formula  space group  system  theory  result
NiAl  Pm-3m  free-standing 0.79 nm diameter [100] nanowire, 12 atoms per repeat, as Al6Ni6  r2SCAN  N_broken/N_bulk for bonds no longer than 2.97 Å in the ideal cut 31 %; fraction of atoms with CN < CN_bulk in the ideal bulk-truncated structure 83 %
RhAl (rhodium aluminide)  Pm-3m, no. 221  free-standing [100] NW (diameter 1.16 nm), 24-atom Al12Rh12 repeat unit  r2SCAN  N_broken/N_bulk for bonds no longer than 3.09 Å in the ideal cut 22 %; fraction of atoms with CN < CN_bulk in the ideal bulk-truncated structure 67 %
Ta (elemental tantalum)  Im-3m, no. 229  free-standing [100] NW (diameter 0.46 nm), 3 atoms per unit cell  r2SCAN  N_broken/N_bulk for bonds no longer than 3.44 Å in the ideal cut 62 %; fraction of atoms with CN < CN_bulk in the ideal bulk-truncated structure 100 %
NbP  I41md  free-standing 1.25 nm diameter [110] nanowire, 36 atoms per repeat, as Nb18P18  r2SCAN  N_broken/N_bulk for bonds no longer than 3.06 Å in the ideal cut 18 %; fraction of atoms with CN < CN_bulk in the ideal bulk-truncated structure 56 %
TiN (titanium(III) nitride)  Fm-3m, no. 225  free-standing [100] NW (diameter 0.59 nm), 12-atom Ti6N6 repeat unit  r2SCAN  N_broken/N_bulk for bonds no longer than 2.54 Å in the ideal cut 28 %; fraction of atoms with CN < CN_bulk in the ideal bulk-truncated structure 100 %
RuAl  Pm-3m  free-standing 0.48 nm diameter [100] nanowire, 4 atoms per repeat, as Al2Ru2  r2SCAN  N_broken/N_bulk for bonds no longer than 3.1 Å in the ideal cut 50 %; fraction of atoms with CN < CN_bulk in the ideal bulk-truncated structure 100 %
RhSi  P213  free-standing 0.84 nm diameter [100] nanowire, 20 atoms per repeat, as Rh10Si10  r2SCAN  N_broken/N_bulk for bonds no longer than 2.98 Å in the ideal cut 31 %; fraction of atoms with CN < CN_bulk in the ideal bulk-truncated structure 80 %
MoSi2  I4/mmm  free-standing 0.82 nm diameter [110] nanowire, 18 atoms per repeat, as Mo6Si12  r2SCAN  N_broken/N_bulk for bonds no longer than 3.13 Å in the ideal cut 31 %; fraction of atoms with CN < CN_bulk in the ideal bulk-truncated structure 89 %